When TlPaF₆ (space group Fm3̄m) is calculated with DFT-r2SCAN, the atomic volume is 29.3 Å3/atom.

We ran r2SCAN+rVV10 on Ta₂O₂Cl₅ (space group C2/m) and found that its crystal density is 4.91 g/cc, its decomposition energy ΔE_d (compound minus competing phases) is 2 meV/atom and its E_coh is 5.33 eV per atom.

When Mn3Ni2Ga (space group Pmmm) is calculated with DFT-r2SCAN, the atomic volume is 13.1 Å3/atom.

We ran r2SCAN+rVV10 on CsBeHBr₂ (space group P2₁2₁2₁) and found that its ΔH_f is -1.23 eV per atom.

When MgNiCl4 (space group R-3m) is calculated with r2SCAN+U, the atomic volume is 22.2 Å3/atom.

When CoReO₄ (space group Immm) is calculated with r2SCAN+U+rVV10, the magnetization M is 0.00 Bohr magnetons per atom.

When BaTa₂Se₄ (space group Pmm2) (no spin) is calculated with DFT-r2SCAN, the bulk modulus B_0 is 69 GPa.

When HfPtBe (space group Pnma) is calculated with DFT-r2SCAN, the crystal density is 14.36 g/cc, the decomposition energy ΔE_d (compound minus competing phases) is -36 meV/atom, the E_coh is 6.20 eV per atom and the DOS(E_F) is 0.43 per eV per atom.